Computed values

r2SCAN run on β-Ga₂O₃ finished: minimum pair distance r_min around Ga sites = 1.834 angstrom